Calculated properties

PdIrGe(1 0 0) surface (P4/nmm), 3.9 Å film
functional: PET-MAD-S 1.6 (machine-learned potential)
surface energy per unit area: 1.59 J/m^2

AgAu2Pt2Pd (Amm2)
functional: DFT-PBE
electronic DOS in a window of about ±0.4 eV centered on the Fermi energy: 0.564 states/eV per atom

PtGa (P213)
functional: DFT-PBEsol
lattice parameter a: 4.903 Å
calculated density: 14.93 g/cm3
average distance from each atom to its closest neighbor: 2.590 Å
min. internuclear distance: 2.590 Å
experiment: a = 4.91 Å (FeSi type, X-ray diffraction)

In2GaAlO6 (R3)
functional: r²SCAN+rVV10
m_e*: 0.26 m₀

VTaC2 (P4/mmm)
functional: DFT-PBE
volume: 10.3 Å³/atom

AlGa3In4N8 (Cm), neutral Ga-site vacancy (V_Ga) (site 3 of 3), 32-atom cell, from the pure elements
functional: DFT (LDA)
remark: doubtful: it includes the strain energy of another functional's geometry
defect formation enthalpy ΔH_f: 7.73 eV

In4AlSb4As (P1)
functional: PET-OMat-S (machine-learned potential)
formation energy from the elements: -0.15 eV/atom

Mg3HgS2Se2(11-20) surface (P3m1), 8.3 Å film
functional: HSE06@PBE
electron affinity: 3.70 eV